Calculated properties

1. LaIn₃S₆ (P2₁/m, monoclinic): r2SCAN (remark: the crystal is unstable) decomposition energy for release of solid S 0.55 eV per S atom
2. CuZn₂AlS₄ (I4̄2m, tetragonal): r2SCAN decomposition energy for release of solid S 1.29 eV per S atom, relative mass loss Δm/m_0 for the first S removal step 4.6 %
3. AgPS₃ (C2/m, monoclinic): r²SCAN+rVV10 decomposition energy for release of solid S 0.13 eV per S atom, relative mass loss Δm/m_0 for the first S removal step 3.4 %
4. AgMg₂AlS₄ (I4̄2m, tetragonal): r2SCAN (remark: the crystal is unstable) decomposition energy for release of solid S 0.71 eV per S atom
5. BaPdS₂ (Cmcm, orthorhombic): r2SCAN (remark: the crystal is unstable) decomposition energy for release of solid S 0.82 eV per S atom